Computed values

r2SCAN+rVV10 shifted to the HSE06 gap gives In2GeTe6 in C2/c, No. 15 a refractive index at 589 nm (along b) of 3.56, a refractive index at 589 nm (nearly perpendicular to the ab plane) of 3.78 and a refractive index at 589 nm (at 3° from a) of 4.64.
r²SCAN predicts that Nd3CuSiS7 in P63 has a mean Bader charge (Nd) of 1.98 e, a mean Bader charge (Cu) of 0.39 e, a mean Bader charge (Si) of 2.72 e and a mean Bader charge (S) of -1.29 e.
r²SCAN predicts that Cr5Rh6Si in Immm has a states at the Fermi level per eV per atom of its element (Cr 3d) of 0.71, a states at the Fermi level per eV per atom of its element (Rh 4d) of 0.49 and a states at the Fermi level per eV per atom of its element (Si 3p) of 0.21.
r2SCAN+U gives K2Mn3(SO4)3(OH)2·2H2O in Cmc2_1, No. 36 an energy above hull of 0.0 meV/atom and a density of 2.88 g/cm³.
r²SCAN predicts that Rb2LiFeH6 in P-3m1, No. 164 has a nearest neighbours (Fe–H) of 1.61 Å, a nearest neighbours (Li–H) of 1.93 Å and a nearest neighbours (Rb–H) of 2.97 Å.
r²SCAN predicts that La6FeAu2 in P2_1/c, No. 14 has a nearest neighbours (La–Fe) of 2.61 Å and a nearest neighbours (La–Au) of 3.11 Å.
r²SCAN predicts that Ti5Nb2Mo2 in C2/m has an energy of formation of -0.04 eV/atom.
r2SCAN+rVV10 gives Cs5PtAs2 in P6_3/mmc, No. 194 a nearest neighbours (Pt–As) of 2.42 Å, a nearest neighbours (Cs–Pt) of 3.53 Å and a nearest neighbours (Cs–As) of 3.57 Å.
r²SCAN predicts that Ca3In2N4 in C2/c, No. 15 has a computed band gap of 1.34 eV.
r²SCAN gives Zr2Rh in I4/mmm, No. 139 a mean Bader charge (Rh) of -1.67 e.
r²SCAN gives TlCu2O4 in C2/c a largest spin moment within a sphere of 0.54 μB, a mean spin splitting in the top 1 eV of filled states of 0.087 eV, a mean spin splitting in the bottom 1 eV of empty states of 0.066 eV and a best other order less best altermagnet of 2.5 meV per magnetic atom.
r2SCAN+rVV10 predicts that K3Ag2PdCl9 in P-3m1, No. 164 has a reflectance (450 nm) of 13 %, a reflectance (550 nm) of 33 %, a reflectance (633 nm) of 41 % and a reflectance (650 nm) of 43 %.